PBEsol run on Ni2AuAgIn4 (P2/m) (remark: without LO-TO splitting) finished: highest-frequency Γ mode without LO–TO splitting = 235 1/cm
PET-OMAD-S (machine-learned potential) run on SrAuGe3 (I4mm) (remark: without LO-TO splitting) finished: highest-frequency Γ mode without LO–TO splitting = 216 1/cm
r2SCAN+D3(BJ) run on C32H26P2O4 (P-1) (remark: without LO-TO splitting) finished: highest-frequency Γ mode without LO–TO splitting = 3236 1/cm
SevenNet-0 (machine-learned potential) run on Pd4MnNi4 (I4/mmm) (remark: without LO-TO splitting) finished: highest-frequency Γ mode without LO–TO splitting = 210 1/cm